DFT results

According to DFT (PBE), a Cd dopant on an In site (next to 1 As and 3 P) in In2AlPAs2 (No. 156) (substituted fraction x = 1/8) has a calculated largest Eg near the Fermi energy of 0.398 eV and a calculated E_gap (HOMO-LUMO) of 0.000 eV. At the HSE06 hybrid DFT level, a neutral S-on-Se antisite (site 1 of 7) in Al8Se7S (Cm) (32-atom cell) shows a calculated largest Eg near the Fermi energy of 1.898 eV and a calculated E_gap (HOMO-LUMO) of 1.898 eV. At the PBE+D3 level, a neutral O vacancy defect (site 3 of 4) in SnGeSi2O8 (No. 44) (36-site supercell) shows a calculated largest Eg near the Fermi energy of 2.039 eV and a calculated E_gap (HOMO-LUMO) of 2.039 eV. At the PBE+rVV10L level, ScInN2 (No. 166) shows a calculated largest Eg near the Fermi energy of 1.844 eV and a calculated E_gap (HOMO-LUMO) of 1.844 eV.